DFT results

compound & symmetry & theory & m$_e$* [m₀] \\
\hline
tetragonal MnTl$_2$SiS$_4$ & No. 121 & r²SCAN & 0.32 \\